Computed values

formula  space group  system  functional  remark  volume [A^3/atom]
trigonal In₃GaS₄  P3m1, no. 156  -  r²SCAN+D3(BJ)  -  25.1
orthorhombic BaRu₂Ga₅  Immm, no. 71  -0.5% isotropic strain within the (001) plane  r2SCAN  -  20.8
tetragonal K₂BaPtO₄  I4̄m2, no. 119  +1% isotropic strain within the (001) plane  PBEsol  -  17.2
orthorhombic TiVCr₂N₄  Pmm2, no. 25  -  PBEsol  doubtful  8.7
tetragonal YFeIrSi₂  I4̄m2, no. 119  -  PBEsol  -  15.4
rhombohedral C₃H₁₂AlN  R3m, no. 160  at 1 GPa  PET-OMat-S+D3(BJ) (machine-learned potential)  -  8.6
PdSi2  C2/m  -  PET-MAD-S 1.6 (machine-learned potential)  -  15.7
monoclinic Sr₂MgO₂I₂  C2/m, no. 12  +2% isotropic strain within the (001) plane  PET-OMat-S (machine-learned potential)  -  26.1